First-principles data

## 3 Mo atoms clustered on an α-cristobalite SiO2(101) surface having 4.9 single surface hydroxyls (one OH per Si) per nm², lowest flat-lying form
r2SCAN+rVV10 results
remark: the flat form isn't level
r_min(Mo-Mo) within the cluster: 2.14 Å
shortest adsorbate–O(surface) distance: 2.17 Å
sum of the Bader charges of the cluster atoms: 0.92 e
total Hirshfeld spin moment of the cluster: 0.0 μB
E_adh, frozen free-cluster reference (positive = bound): 1.74 eV

## Mo_6 cluster supported on a WSe2 monolayer, lowest heaped or upright form
r2SCAN+rVV10 results
r_min(Mo-Mo) within the cluster: 2.36 Å
shortest adsorbate–Se(surface) distance: 2.45 Å
sum of the Bader charges of the cluster atoms: 1.09 e
total Hirshfeld spin moment of the cluster: 0.0 μB
E_adh, frozen free-cluster reference (positive = bound): 4.59 eV